{"compound": "HfZrCu6", "space_group": "R-3, rhombohedral", "method": "HSE06", "density of states within about 0.2 eV of the Fermi energy [states/eV per atom]": 0.545}
{"compound": "Ru2Rh3Pt4 (100)", "space_group": "C2/m, monoclinic", "system": "10.9 Å film", "method": "PBEsol", "density of states within about 0.2 eV of the Fermi energy [states/eV per atom]": 1.472}
{"compound": "Ni2AuIn4", "system": "(10-11)-cut slab, about 7 Å thick (on the ordered crystal's own axes), with Bi for the outermost In", "method": "PBEsol", "density of states within about 0.2 eV of the Fermi energy [states/eV per atom]": 0.583}
{"compound": "V2CrB6", "space_group": "P6/mmm", "system": "(10-10) surface, 17.8 Å film", "method": "PBEsol", "density of states within about 0.2 eV of the Fermi energy [states/eV per atom]": 0.483, "spin polarization ratio near the Fermi energy [%]": 6.76, "highest spin magnetic moment among all atomic sites [μ_B]": 1.052}